Computed values

Q: What does PBEsol give for rutile-type TiO2 with 2 substitutional Al on the Ti sublattice and 1 vacancy on the O sublattice per 16-formula-unit cell ((110) film, biaxial strain η = 0%, minimum-energy configuration among those sampled, Cm space group, ideal rutile coordinates with a ≤ b, single domain, strain-clamped, at 0 K) (remark: the same calculation in r2SCAN+rVV10 missed its lab check; functionals disagree on whether it's polar; for one orientation of the dopants; the cell is polar, so this may be a frozen ferroelectric's response; undoped rutile TiO2 comes out much too soft)?
A: The permittivity between fields of ±1 MV/cm (normal to the film) is 126, the polarization induced by 1 MV/cm (normal to the film, in the stiffer sense) is 10.41 μC/cm² and the energy density stored at 1 MV/cm (normal to the film, in the stiffer sense) is 4.34 J/cm³.

Task: estimate the r2SCAN-D4/SMD//B3LYP-D4 result for F⁻-promoted hydrolytic cleavage of the Si–N bond of Si(OH)3-NHSiH3 (a cluster representing silicon nitride) in water (explicit solvation by 3 extra waters, 1 molar etchant, direct channel, not via an adduct) (remark: this method missed its lab check; ωB97M-V's Si-N barriers are far below those from measured etch rates).
Answer: Gibbs energy barrier at 25 °C (largest rise from the reactants or any minimum reached first) 67.1 kJ/mol and log10 of the Eyring rate per bond in s⁻¹ (25 °C, 1 mol/L of etchant) 1.0

Q: What does HSE06 on r2SCAN geometries give for a Zn atom (bonded to 4 O; 3.87 Å from the defect) at an O vacancy (charge +2; the missing O was bonded to 1 In and 3 Zn; nearest metals Zn at 2.0 Å, Zn at 2.2 Å, Zn at 2.5 Å, In at 2.6 Å and Zn at 3.4 Å) in In-Zn-O in the amorphous phase (In:Zn at. ratio 1:1) (remark: such values missed their lab check; a learned potential made the glass)?
A: The quadrupole coupling C_Q of ⁶⁷Zn is 11.5 MHz.

Q: What does r2SCAN with HSE06 band edges give for the point defect W(i) in CaF2 (calcium difluoride) (Fm-3m) (growth conditions chosen to minimise the dopant's formation energy, W chemical potential 0 eV referenced to the element) (remark: a lower state may be missing; an unsure finite-size correction; not checked against measurements)?
A: The formation energy with Fermi level at valence band top (charge +4) is -11.04 eV, the formation energy with Fermi level at valence band top (charge +3) is -7.75 eV, the formation energy with Fermi level at valence band top (charge +2) is -3.30 eV and the formation energy with Fermi level in mid gap is 6.14 eV.

Q: What does r2SCAN+rVV10 give for lutetium-doped GaN, hexagonal BN-like polymorph with planarity enforced, 8.33% cation-site doping (epitaxially strained to the (0001) plane of the wurtzite phase at -2% biaxial strain, single Ga44Lu4N48 SQS) (remark: the same calculation in HSE06 missed its lab check)?
A: The theoretical band gap (counting any defect levels) is 2.13 eV.

Q: What does HSE06 + transition-state theory with a kT/h prefactor give for oxygen vacancy (V_O) close to the interface between amorphous HfO2 and amorphous Al2O3 (0.9 Å into the amorphous HfO2 from interface 1, total charge +2, reaction: H in the O vacancy + H on a nearby anion → the vacancy + H2) (remark: one path at one site in one model; may include a change elsewhere in the stack; not checked against measurements)?
A: The log10 of the zero-point-corrected forward rate per second (at 125 °C) is -1.7 and the log10 of the zero-point-corrected forward rate per second (at 400 °C) is 4.5.

Q: What does transition-state theory on HSE06-D3(BJ)//r2SCAN+rVV10 give for the reaction Si-H* + GeH4 → Si-GeH3* + H2 on Si(100)-(2×1):H with one H per dimer atom (1.18 nm² supercell, gas pressure 10 Pa) (remark: r2SCAN+rVV10 missed its lab check on sticking probabilities; a lower path may exist; with estimated vibrations)?
A: The log10 of the rate constant of the reaction from the adsorbed state in s⁻¹ (250 °C) is -10.0.

Q: What does r2SCAN + defect scattering theory give for interstitial Al in AuAl2 (Fm-3m) (remark: not checked against measurements; spin-orbit coupling would change it)?
A: The residual resistivity in the dilute limit is 2.16 μΩ cm per at.%.

Q: What does harmonic transition-state theory on RPBE//rev-vdW-DF2 give for the reaction CHCCHC* → 2 CHC* on Cu(111)?
A: The log10 of the forward rate constant in s⁻¹ (200 °C) is 3.5, the log10 of the forward rate constant in s⁻¹ (300 °C) is 5.3, the log10 of the forward rate constant in s⁻¹ (400 °C) is 6.6 and the log10 of the backward rate constant in s⁻¹ (300 °C, per site at unit coverages) is 6.8.

Task: estimate the PBEsol ΔSCF on HSE06 geometries result for a Si atom (bonded to 3 O at 1.62 to 1.65 Å and 1 Si at 2.51 Å; 1.3 Å from the defect's centre; 5.3 Å into the amorphous SiO2 from the interface) at an O vacancy (charge 0; 4.5 Å into the amorphous SiO2 from the interface) in a stack of Si0.75Ge0.25(001)/SiO2 heterostructure with the Si0.75Ge0.25 epitaxially strained to Si (remark: atoms' shifts narrowly missed their lab check; one small model of the interface; the alloy is an ordered stand-in; a final state kept from drawing electrons into an empty level; the frozen core made Si's shifts 12% too large in test molecules; includes this model's interface dipole).
Answer: core-level Si 2p binding-energy shift (relative to the mean line inside the Si0.75Ge0.25 without the defect) 3.49 eV, initial-state part of the Si 2p shift (relative to the mean line inside the Si0.75Ge0.25 without the defect) 1.62 eV and final-state (screening) part of the Si 2p shift (relative to the mean line inside the Si0.75Ge0.25 without the defect) 1.87 eV

Q: What does r2SCAN + Boltzmann transport with a constant mean free path give for YMgPd (P-62m) (r²SCAN geometry) (remark: not checked against measurements)?
A: The transverse orbital magnetoresistance Δρ/ρ (averaged over three axes, with field times mean free path at 100 T nm) is 3.6 %, the transverse orbital magnetoresistance Δρ/ρ (averaged over three axes, with field times mean free path at 1000 T nm) is 65 %, the longitudinal orbital magnetoresistance Δρ/ρ (averaged over three axes, with field times mean free path at 100 T nm) is 2.1 % and the longitudinal orbital magnetoresistance Δρ/ρ (averaged over three axes, with field times mean free path at 1000 T nm) is 31 %.

Q: What does optB88-vdW on rev-vdW-DF2 geometries give for an ordered monolayer of the amine C10H6F17N (R-NH2 → RNH2*, R = 1H,1H,2H,2H-perfluorodecyl) on Mo(110) (clean surface) (remark: this kind of calculation missed its lab check)?
A: The packing density with the lowest energy per molecule (out of 2.38, 2.86 and 3.58) is 2.86 molecules/nm².